r²SCAN+SOC gives the (101) facet of V₆Ga₂C (No. 139) (4.4 Å film) a N(E) within ~0.2 eV of EF of 1.227 states/eV per atom.
PBEsol gives a neutral Ta vacancy in LiBa4Ta3O12 (Im-3m) (40-atom cell, from the pure elements) a formation energy E_f of 16.7 eV.
MS-PBEl predicts that NbCoP (P31m) has a N(E) within ~0.4 eV of EF of 0.696 states/eV per atom.
PBEsol predicts that Ga substituting for Al (13-fold site) in Ti6Pt7Al16 (Fm-3m) (1 in 16) has a ΔE_sub of 0.5 eV.